Simulation summary

crystal, symmetry, system, functional, remark, result
intermetallic MgZnCu, Imma, "ε_[100] = +1.2%, uniaxial", LDA, doubtful, elastic strain energy 0.833 meV atom⁻¹; tension-positive uniaxial stress 2.099 GPa
CdHg3Br8, P-42m, +2% biaxial strain in the (001) plane, PBE+D3(BJ), -, elastic strain energy 1.254 meV atom⁻¹; mean in-plane normal stress in the tension-positive convention 0.310 GPa
cobalt hafnium zirconium silicide (Co4HfZrSi4), C2/m, ε_biax = -1% in the (010) plane, MACE-MPA-0 (machine-learned potential), -, elastic strain energy 3.043 meV atom⁻¹; mean in-plane normal stress in the tension-positive convention -3.683 GPa
Mg2LaTe3F, P-6m2, ε_biax = +0.8% in the (0001) plane, PET-MAD-S 1.6 (machine-learned potential), -, elastic strain energy 1.395 meV atom⁻¹; mean in-plane normal stress in the tension-positive convention 1.079 GPa